Computed values

compound, symmetry, theory, result
orthorhombic Cu10MgSr, "Pmmm, orthorhombic", "r2SCAN, for the best-conducting or the mean polarisation", lowest plasmon resonance energy (max-conductivity or avg. polarization) 7.77 eV
(010)-oriented orthorhombic In4SrLi surface, "Cmcm, orthorhombic", r2SCAN meta-GGA, vacuum work function 3.36 eV